Computed values

crystal & space group & functional & result \\
\hline
Ta5Sr2O9 & P4/mmm & r²SCAN & plasma energy (minimum over polarisation directions) 1.10 eV; median-to-maximum ratio of the plasma frequencies along the three principal axes 1; solar absorption efficiency of a flat surface 63 %; daylight transmittance at a film thickness of 10 nm 57 %; quasi-static Q_LSPR (−ε_1/ε_2) at 633 nm 0.00; reflectance at 633 nm 34 % \\
In2Mg2Se5 & P-3m1 & r2SCAN+rVV10 & mean atomic volume 25.6 Å3/atom \\
chalcopyrite SnCdSb2 & - & r²SCAN & mean atomic volume 35.0 Å3/atom \\
BiCo6Y12 & Im-3 & r²SCAN & G 31 GPa; Young modulus 79 GPa \\